First-principles data

Within DFT-r2SCAN, tetragonal HgInPd₁₀Se₂ (I4/mmm, #139) (biaxially strained by +2% in the (001) plane, cell otherwise fixed) is found to have a mean nearest-neighbor separation of 2.665 Å, a minimum distance from Pd to its nearest neighbors of 2.582 Å and a distance from palladium to the furthest atom in its first coordination sphere of 3.096 Å.

ZrMn6Ge6 (P6/mmm) (spins parallel) was studied in DFT-PBEsol (remark: doubtful), where its spin polarization P close to the Fermi level equals 16.40 %.